DFT results

* AlZr2N (C2/m): SevenNet-0 (machine-learned potential) highest Gamma-point phonon wavenumber of the calculated cell 447.8 cm-1
* AlW2Ti3 (P4/mmm): EAM (force field) (remark: doubtful: it relaxed to a cell whose proportions differ from the given one's by over 8%) highest Gamma-point phonon wavenumber of the calculated cell 285.5 cm-1
* 2H-SiGe: r2SCAN highest Gamma-point phonon wavenumber of the calculated cell 412.5 cm-1
* cubic perovskite RbZnF3 (Pm-3m): PBEsol highest Gamma-point phonon wavenumber of the calculated cell 486.9 cm-1
* ZnHgCd2Se2S2 (Pmm2): r2SCAN highest Gamma-point phonon wavenumber of the calculated cell 294.8 cm-1, mixing enthalpy with respect to Pmm2 Cd2HgZnSe4 and Pmm2 Cd2HgZnS4 8.351 meV per atom
* TiVBr6 (P-31m), on the lattice of HfVBr6: HSE06+D3(BJ) highest Gamma-point phonon wavenumber of the calculated cell 329.0 cm-1, largest atomic spin magnetic moment 2.516 μ_B
* AuAgSrBaO4 (P-1): r2SCAN highest Gamma-point phonon wavenumber of the calculated cell 551.0 cm-1, mixing enthalpy with respect to C2/m Sr2AgAuO4 and C2/m Ba2AgAuO4 2.778 meV per atom
* Ca3SrO4 (Pm-3m): r2SCAN highest Gamma-point phonon wavenumber of the calculated cell 405.8 cm-1, mixing enthalpy with respect to Fm-3m SrO and Fm-3m CaO 44.59 meV per atom